formula	space group	theory	remark	highest Γ-point phonon frequency [cm⁻¹]
hexagonal Mn2Fe9Co	P-6m2, no. 187	MEAM (force field)	without LO-TO splitting	292
tetragonal Hf2Co2Zn	P4/mbm, no. 127	PET-OMat-S (machine-learned potential)	without LO-TO splitting	237
tetragonal CsKCa2Sb2	P4mm, no. 99	PET-OMat-S (machine-learned potential)	without LO-TO splitting	187
rhombohedral Sr3Bi2Te6	R-3m, no. 166	MACE-MPA-0+D3(BJ) (machine-learned potential)	without LO-TO splitting	159
orthorhombic Ag3Cu	Pmmn, no. 59	GGA-PBEsol	without LO-TO splitting	191
monoclinic Ag5Ni3	P2/m, no. 10	GGA-PBEsol	without LO-TO splitting	253
hexagonal LiNbTe2	P6_3/mmc, no. 194	GGA-PBEsol	without LO-TO splitting	348
tetragonal LaGaH4F2	I4/mmm, no. 139	GGA-PBEsol	without LO-TO splitting	1837
tetragonal PdSn6	P4/mmm, no. 123	SevenNet-l3i5 (machine-learned potential)	doubtful: it relaxed to a cell whose proportions differ from the given one's by over 8%; without LO-TO splitting	121
tetragonal Li2AlH5	P4/mmm, no. 123	SevenNet-l3i5 (machine-learned potential)	without LO-TO splitting	2056
orthorhombic Cu2SnTe3	Cmc2_1, no. 36	PET-MAD-S 1.6 (machine-learned potential)	without LO-TO splitting	182
monoclinic MnFePt3Ni3	C2/m, no. 12	GGA-PBEsol	without LO-TO splitting	272
L12 LaSn3	Pm-3m, no. 221	GGA-PBEsol	without LO-TO splitting	148
tetragonal Sc2MnFeIr2Al2	P-4m2, no. 115	rVV10	without LO-TO splitting	333
Hf6CuGa2	P-62m	PET-OMat-S (machine-learned potential)	without LO-TO splitting	201
monoclinic Cu2InSeS2	Cc, no. 9	PET-OMAD-S (machine-learned potential)	without LO-TO splitting	316